Calculated properties

LaYB12 (space group P4/mmm) | r²SCAN | average Bader charge of La: 1.75 e | average Bader charge of Y: 1.94 e | average Bader charge of B: -0.31 e
Al1 Br4 Cl6 H1 N3 P3 (space group P1̄) | r2SCAN+rVV10 | average Bader charge of Al: 2.36 e | average Bader charge of P: 3.37 e | average Bader charge of N: -2.07 e | average Bader charge of H: 0.51 e | average Bader charge of Br: -0.79 e | average Bader charge of Cl: -0.60 e